Calculated properties

Zr2Pt3Si4 in Cmce, #64, (110)-oriented surface, film 10.1 angstroms in thickness / LDA (remark: doubtful: it includes the strain energy of another functional's geometry) / surface energy γ 1.86 J m-2
Li6Nb2O7 in P-1, #2, P on the O site (PO) (site 3 of 4), with 14.3% phosphorus / PBEsol+DMFT / largest screened d-shell local moment in the paramagnetic phase 0.282 μB / largest equal-time local magnetic moment of any d shell 1.495 μB
Ba2MgBi2 in C2/c, #15, Na on the Mg site (NaMg), 1 out of 6 / HSE06 / calculated width of the largest electronic gap close to E_F 1.076 eV / calculated gap between the highest occupied and lowest unoccupied levels 0.000 eV
Mo2As2P in Cm, #8 / LDA (remark: doubtful: it includes the strain energy of another functional's geometry) / ΔE_f -0.40 eV per atom
Pt2CuZn in R-3m, #166, neutral vacant Cu site (VCu), 36-atom supercell / HSEsol / density of states within about 0.4 eV of the Fermi energy 0.383 states/eV per atom
FePd3 in C2/m, Cd substituting for Pd (site 3 of 3), 1 in 24 / TM / density of states within about 0.4 eV of the Fermi energy 0.794 states/eV per atom / spin polarisation in the vicinity of the Fermi level -45.97 % / net spin magnetization integrated over the cell 33.36 μB / maximum spin magnetic moment on a single atom 3.335 μB
Ir2CoZn, (110)-oriented film, approximately 8 Å thick, with Fe on the outermost Co sites / LDA / magnetic moment 0.50 Bohr magnetons per atom
HfMn2P2 in I4/mmm, #139 / r2SCAN / unit-cell edge length a 3.819 angstrom / c lattice constant 8.839 angstrom / density 9.022 g/cm3 / mean nearest-neighbour distance 2.333 angstrom / shortest interatomic distance d_min 2.186 angstrom
Mn2Al3Ga3 in C222, #21 / r2SCAN (remark: doubtful: two programs disagree under PBEsol) / mixing enthalpy with respect to I4/mmm MnAl3 and I4/mmm MnGa3 -3.201 meV per atom / Poisson's ratio (Voigt–Reuss–Hill average) 0.231 / v_L (polycrystal) 4.878 km s⁻¹
NaLi2CrO4 in I-42m, #121, Sr on the Na site (SrNa), 1 out of 4 / r2SCAN / net spin magnetization integrated over the cell 5 μB / maximum spin magnetic moment on a single atom 1.077 μB
As2SSe2 in R-3m, #166, neutral Li in an interstitial position (Li(i)), 35-atom supercell / HSE06+D3(BJ) / calculated width of the largest electronic gap close to E_F 0.847 eV / calculated gap between the highest occupied and lowest unoccupied levels 0.000 eV [measured: undoped As2SSe2 (amorphous): optical gap = 1.62 eV (298 K, glass; edge at 15% transmission, 0.178 cm thick (absorption about 8 cm-1), optical transmission)]
CrAl3 in I4/mmm / HSE06 / density of states within about 0.4 eV of the Fermi energy 0.217 states/eV per atom / maximum spin magnetic moment on a single atom 3.464 μB